Compound & Space group & Case & Method & Remark & Result \\
\hline
B1 Ga4 In1 P6 & P3m1, #156 & - & r2SCAN meta-GGA & - & theoretical widest gap near the Fermi level 0.437 eV; theoretical gap between filled and empty levels 0.437 eV \\
Cs3 O4 Os1 & I4/mmm, #139 & neutral missing cesium atom (4-fold site), 32-atom host supercell, chemical potentials taken from the elemental phases & MACE-MPA-0 (machine-learned potential) & - & formation energy 0.71 eV \\
As2 Pd1 Zr1 & P4/nmm, #129 & (100)-oriented surface, 13.5 Å thick film & HSE06 hybrid DFT & doubtful: it includes the strain energy of another functional's geometry & surface energy 1.35 J/m2 \\
Sn2 Sr1 Te3 & C2/m, #12 & - & r2SCAN meta-GGA & - & shortest distance between two atoms 3.199 Å \\